{"formula": "PtSn₃SiO₄", "sg": "No. 160", "xc": "r2SCAN+rVV10", "quadrupole splitting of ¹¹⁹Sn [mm/s]": 4.00}
{"formula": "CsSnH₂F₃", "sg": "No. 12", "xc": "r2SCAN+rVV10", "quadrupole splitting of ¹¹⁹Sn [mm/s]": 4.61}
{"formula": "Cs2SnH2F4", "sg": "C2/m", "xc": "r2SCAN+rVV10", "quadrupole splitting of ¹¹⁹Sn [mm/s]": 3.58}
{"formula": "Gd₂SnO₂Cl₄", "sg": "No. 164", "xc": "r2SCAN+rVV10", "quadrupole splitting of ¹¹⁹Sn [mm/s]": 0.03}
{"formula": "Sn(SO₄)Cl₂", "sg": "No. 85", "xc": "r2SCAN+rVV10", "quadrupole splitting of ¹¹⁹Sn [mm/s]": 2.17}
{"formula": "rhombohedral K2Sn2O3", "sg": "R-3m", "xc": "r2SCAN+rVV10", "quadrupole splitting of ¹¹⁹Sn [mm/s]": 1.89}
{"formula": "Gd₂SnS₅", "sg": "No. 55", "xc": "r2SCAN+rVV10", "quadrupole splitting of ¹¹⁹Sn [mm/s]": 0.25}
{"formula": "Eu₂SnCl₆", "sg": "No. 164", "xc": "r2SCAN+rVV10", "quadrupole splitting of ¹¹⁹Sn [mm/s]": 0.04}